First-principles data

According to revTPSS, Ga at the Sb position in ScNi2Sb (space group No. 225) (substitution level 1/8) (remark: doubtful: it includes the strain energy of another functional's geometry) has an energy of substitution of 0.05 eV.

According to r2SCAN meta-GGA, P substituting for N in Hf2ZrAgN (space group P2/m) (1 in 6) has an energy of substitution of 3.32 eV.

According to OFR2, Ca substituting for K in Rb2KNbO4 (space group I-42m) (1 in 4) has an energy of substitution of -0.03 eV.

According to PET-OMat-S (machine-learned potential), Pb substituting for Bi in LaSc2BiO6 (space group Pmm2) (1 in 4) has an energy of substitution of 0.76 eV.

According to DFT-LDA, F at the O position (site 2 of 3) in Sn5O6 (space group No. 14) (substitution level 1/24) (remark: doubtful: it includes the strain energy of another functional's geometry) has an energy of substitution of 0.39 eV.

At the MACE-MPA-0 (machine-learned potential) level, Bi at the S position (site 2 of 3) in silver tetrathiophosphate (space group No. 31) (substitution level 1/16) shows an energy of substitution of 1.33 eV.

According to vdW-DF3-opt1, Sb at the Sn position in La9AlSn2 (space group No. 123) (substitution level 1/4) (remark: doubtful: it includes the strain energy of another functional's geometry) has an energy of substitution of -0.54 eV.

According to HSE06 hybrid DFT, N substituting for O (3-fold site) in ScIn2AlO6 (space group C2/m) (1 in 24) has an energy of substitution of 4.72 eV.